First-principles data

According to r2SCAN+rVV10, LiYPtSn in F-43m (element: Sn) has a range of ¹¹⁹Sn Mössbauer isomer shifts across sites of 0.00 mm/s and a ΔEQ(¹¹⁹Sn) of 0.00 mm/s.
At the r2SCAN level, SnY₃Se₂ in C2/c (element: Sn) shows a range of ¹¹⁹Sn Mössbauer isomer shifts across sites of 0.00 mm/s and a ΔEQ(¹¹⁹Sn) of 0.10 mm/s.
At the r2SCAN+rVV10 level, Sn4Se4Br in I4/m (element: Sn) shows a range of ¹¹⁹Sn Mössbauer isomer shifts across sites of 0.00 mm/s and a ΔEQ(¹¹⁹Sn) of 0.31 mm/s.